Task: estimate the DFT (r2SCAN) result for SrP3 (C2/m, monoclinic).
Answer: single-crystal elastic constant C46 12.6 GPa